Calculated properties

Formula & Symmetry & System & Theory & Remark & Result \\
\hline
Sc3GaAs4 & P3m1 & on the lattice of In3GaAs4 & PBEsol & - & calculated smallest direct gap 0.815 eV \\
beta-germanium nitride & P6$_3$/m & (0001)-plane biaxial strain: +1.2% & PBEsol & doubtful & hole mass (harmonic mean over directions) 3.569 m_e; energy relative to the unstrained cell 4.099 meV/atom \\